Simulation summary

We ran optB88-vdW//rev-vdW-DF2 on HCOOH adsorbed on Ru(10-15) precovered with 1.8 (Cp) per nm² (1.69 nm² cell) (remark: the same calculation in rev-vdW-DF2 missed its lab check on clean surfaces; an adsorbed state may be short-lived; the clean surface's cell may differ in width) and found that its change in adsorption energy relative to the clean surface (positive = weaker binding) is 0.07 eV.
When MoBr4* on C2H5-precovered Mo(110), 3.6 C2H5 nm⁻² (surface cell area 1.12 nm²) is calculated with rev-vdW-DF2 (remark: this method missed its lab check on clean surfaces; an adsorbed state may be short-lived; it may split as it lands), the change in adsorption energy relative to the clean surface (positive = weaker binding) is 1.46 eV.